First-principles data

formula & case & functional & remark & result \\
\hline
alpha-cristobalite SiO$_{2}$ (101) (fluorine coverage: 4.9 atoms/nm²) & one impact of a neutral 50 eV Ar atom, impinging along the normal, aimed 0.1 Å from the highest Si, with the line 0.72 Å from an F atom 1.3 Å over the top and 0.10 Å from an Si atom 0.1 Å under the top, surface at 0 K, depths below the host's highest atom (above it negative) & r2SCAN molecular dynamics & one trajectory, not a mean & depth of the projectile at t = 0.8 fs -4.47 Å; depth of the projectile at t = 5 fs -3.82 Å; depth of the projectile at t = 9.2 fs -3.17 Å; depth of the projectile at t = 13.5 fs -2.55 Å; depth of the projectile at t = 16.1 fs -2.22 Å; depth of the projectile at t = 19.2 fs -1.90 Å \\
pristine Si$_{0.5}$Ge$_{0.5}$(100) in the p(2×2) asymmetric-dimer configuration & one impact of a neutral 50 eV Ar atom, 55° off-normal incidence, trajectory 1.65 Å from an outermost Ge and 1.99 Å from Ge 1.5 Å beneath the top, 0 K substrate, depths referenced to the uppermost host atom, positive downward, negative above it & r2SCAN molecular dynamics & one trajectory, not a mean & depth of the projectile at t = 26.7 fs -1.15 Å; depth of the projectile at t = 31.1 fs -0.93 Å; depth of the projectile at t = 42.9 fs -0.51 Å; depth of the projectile at t = 50.1 fs -0.54 Å; depth of the projectile at t = 75.9 fs -1.44 Å; depth of the projectile at t = 96.2 fs -2.69 Å \\
chlorinated monoclinic HfO2(-111), with 2.3 terminal Cl and 6.9 bridging Cl per nm² & one impact of a neutral 25 eV Ar atom, incident along the normal, aimed at a point 0.1 Å from the middle of the widest gap between the top atoms, on a line that passes 0.14 Å from O 0.6 Å below the top and 1.89 Å from Hf 0.1 Å below the top, slab at 0 K, depths below the host's highest atom, negative above it & r2SCAN molecular dynamics & one trajectory, not a mean & depth of the projectile at t = 39.9 fs -0.95 Å; depth of the projectile at t = 41.8 fs -0.83 Å; depth of the projectile at t = 86.1 fs -0.45 Å; depth of the projectile at t = 158.7 fs -2.22 Å; depth of the projectile at t = 221.7 fs -4.17 Å; depth of the projectile at t = 263.7 fs -5.54 Å \\
Si(100)-(2×1):F with one F per dimer Si atom & one impact of a neutral 25 eV Xe atom, normal incidence aimed 1.31 Å from one Si and 0.63 Å from another, these lying 2.5 Å and 3.9 Å below the top respectively, slab at 0 K, host's highest atom as depth zero with negative values above it & r2SCAN molecular dynamics & one trajectory, not a mean & depth of the projectile at t = 67.5 fs -0.63 Å; depth of the projectile at t = 79.6 fs 0.02 Å; depth of the projectile at t = 96.1 fs 0.79 Å; depth of the projectile at t = 135.1 fs 1.97 Å; depth of the projectile at t = 297.1 fs 3.50 Å; depth of the projectile at t = 507.1 fs 2.41 Å \\